First-principles data

Sc3RuGa3Sn2 in P-62m was studied in r2SCAN meta-GGA, where its scandium electric field gradient (V<sub>zz</sub>) equals -1.68 ×10²¹ V/m², its asymmetry parameter of the electric field gradient at Sc equals 0.62, its modulus of the scandium nuclear quadrupole coupling e²Qq/h equals 8.95 MHz, its highest NQR transition frequency for Sc equals 1.84 MHz, its ruthenium electric field gradient (V<sub>zz</sub>) equals 1.60 ×10²¹ V/m² and its asymmetry parameter of the electric field gradient at Ru equals 0.00.